According to r²SCAN, indium substituting for lead (In(Pb)) in intermetallic Hf5CuPb3 [P6_3/mcm] (1 out of 12) has a density of states within about 0.4 eV of the Fermi energy of 0.692 states/eV per atom. At the HSE06 level, a neutral magnesium vacancy (V(Mg)) in intermetallic Mg2Y2Cu [C2/c] (30-site supercell) shows a density of states within about 0.4 eV of the Fermi energy of 0.665 states/eV per atom. At the HISS level, Ag substituting for Ir in Mg3Y3Ir2Al [P31m] (1 in 6) shows a density of states within about 0.4 eV of the Fermi energy of 0.503 states/eV per atom. At the SCAN+rVV10 level, intermetallic Co2AuSn4 [R-3m] (remark: doubtful: it includes the strain energy of another functional's geometry) shows an E_f of -0.09 eV atom⁻¹. According to HSE06, zinc substituting for tantalum (Zn(Ta)) in tantalum telluride (TaTe4) [C2/c] (1 out of 6) (remark: doubtful: it includes the strain energy of another functional's geometry) has a ΔE_sub of 1.84 eV. According to GGA-PBEsol, K2Ca2AsP [P4mm] has an average volume per atom of 31.3 Å³/atom. At the GGA-PBEsol level, Pb substituting for Mg in MgAl2O4 spinel [Fd-3m] (1 in 8) (remark: doubtful: two programs disagree under PBEsol) shows a ΔE_sub of 6.10 eV. According to MACE-MPA-0 (machine-learned potential), Pb4STe3 [P4/mmm] has an average volume per atom of 33.6 Å³/atom. According to TM, manganese substituting for cadmium (Mn(Cd)) in CdCN2 [R-3m] (x_Mn = 12.5%) has a net spin magnetic moment per cell of 5.001 μ_B and a highest spin moment of any atom of 4.451 μ_B. According to HSE06, Ti substituting for Nb in Nb3S4 [P63/m] (1 in 12) has a density of states within about 0.4 eV of the Fermi energy of 0.233 states/eV per atom. According to r²SCAN, a neutral manganese-on-sodium antisite defect (Mn(Na)) (site 1 of 3) in Na2MnSiSe4 [P-4] (supercell size: 32 atoms, reference: pure elements) has a ΔEf of 2.27 eV. At the BEEF-vdW level, a (010)-oriented intermetallic Mg2ZrIr3 surface [Cmmm] (6.7-Å-thick slab) shows a vacuum work function of 4.68 eV. At the r²SCAN+D3(BJ) level, tantalum substituting for tungsten (Ta(W)) (site 1 of 2) in calcium tungsten oxide (Ca3WO6) [R-3] (1 out of 4) shows a ΔE_sub of 0.18 eV. At the LDA level, α-Mg2C3 shows a theoretical largest energy gap near the Fermi level of 1.596 eV and a theoretical electronic gap between occupied and empty levels of 1.596 eV. At the GGA-PBEsol level, a neutral aluminum vacancy (V(Al)) (next to 4 Al, 2 B and 8 Ru) in ruthenium aluminum boride (Ru4Al3B2) [P4/mmm] (supercell size: 36 atoms, reference: pure elements) shows a ΔEf of 3.14 eV. At the GGA-PBEsol level, zinc substituting for indium (Zn(In)) (site 1 of 3) in indium gallium antimonide (In6GaSb7) [C2/m] (1 out of 18) shows a density of states within about 0.4 eV of the Fermi energy of 0.572 states/eV per atom. According to GGA-PBEsol, intermetallic NbCo4Ag [F-43m] has a density of states within about 0.4 eV of the Fermi energy of 1.292 states/eV per atom, an electron spin polarization in an energy window around EF of -48.44 % and a highest spin moment of any atom of 0.887 μ_B. At the SevenNet-l3i5 (machine-learned potential) level, HfV2B6 [P6/mmm] shows a single-crystal elastic constant C44 of 122.9 GPa, a Voigt-Reuss-Hill Poisson ratio ν_VRH of 0.274, a longitudinal wave velocity of the polycrystalline aggregate of 8.001 km/s, a S-wave velocity of the polycrystalline material of 4.465 km/s and a Debye temperature derived from elastic moduli of 722.0 K. At the HSE06 level, a neutral zirconium-on-hafnium antisite defect (Zr(Hf)) in hafnium zirconium tungsten carbide (Hf2ZrW3C6) [C2/m] (supercell size: 24 atoms, reference: pure elements) (remark: doubtful: it includes the strain energy of another functional's geometry) shows a ΔEf of 0.01 eV. At the MACE-MPA-0 (machine-learned potential) level, Cu3NiTeSe3 [R3m] shows a S-wave velocity of the polycrystalline material of 1.444 km/s and a Debye temperature derived from elastic moduli of 169.7 K. At the GGA-PBEsol level, lanthanum cobalt nickel oxide (La4Co3NiO10) [P-1] shows a density of states within about 0.4 eV of the Fermi energy of 0.563 states/eV per atom, an electron spin polarization in an energy window around EF of -74.80 %, a highest spin moment of any atom of 1.530 μ_B and a La2Ni2O5–La2Co2O5 mixing energy (C2/c endmembers as reference) of 11.52 meV/atom. At the GGA-PBEsol level, K2SiH6 [P-3m1] shows a Debye temperature derived from elastic moduli of 415.2 K. At the GGA-PBEsol level, VNiGa [P63/mmc] shows a density of states within about 0.2 eV of the Fermi energy of 1.018 states/eV per atom, a GH of 75.92 GPa, an E_Hill of 200.8 GPa, a single-crystal elastic constant C11 of 335.4 GPa, a single-crystal elastic constant C12 of 143.5 GPa and a single-crystal elastic constant C13 of 118.5 GPa. At the r²SCAN level, a neutral manganese vacancy (V(Mn)) (site 2 of 2) in manganese oxide (Mn3O4) [I4_1/a] (28-site supercell) (remark: doubtful: the result may have an error that comes from the set-up or the analysis) shows an average outward relaxation of the first-neighbor shell around the defect of 0.290 Å. At the PET-OMAD-S (machine-learned potential) level, scandium molybdenum nitride (Sc3MoN4) [P2/c] shows an incompressibility of 243 GPa. According to r²SCAN, a neutral aluminum-on-arsenic antisite defect (Al(As)) in Al3GaSb3As [R3m] (32-site supercell) (remark: doubtful: the moment doesn't fit the electron count, so bands are partly filled on this k-mesh) has a net spin magnetic moment per cell of 0.888 μ_B and a highest spin moment of any atom of 0.066 μ_B. At the GGA-PBEsol level, a (100)-oriented intermetallic Mn2CoNi surface [I-4m2] (3.5-Å-thick slab) shows a vacuum work function of 3.86 eV. At the rVV10 level, a neutral palladium-on-tellurium antisite defect (Pd(Te)) (site 3 of 3) in palladium tantalum telluride (PdTa2Te6) [C2/m] (supercell size: 27 atoms, reference: pure elements) shows a ΔEf of 0.97 eV. According to HISS, the (100) surface of RbIn4I5 [I4/m] (10.9 Å film) has a valence band maximum below the vacuum level of 5.43 eV. According to GGA-PBEsol, a neutral arsenic-on-palladium antisite defect (As(Pd)) (site 3 of 3) in La2Pd4As3Te [P-4m2] (30-site supercell) has a density of states within about 0.4 eV of the Fermi energy of 0.464 states/eV per atom. According to r²SCAN, Ni2Cu3Al5 [Cm] has an average volume per atom of 13.2 Å³/atom. According to HSE06, a two-dimensional (2D) nanosheet of Ge2SSe [P2_1/c] (1 layer thick) has a CBM depth below vacuum of 3.12 eV.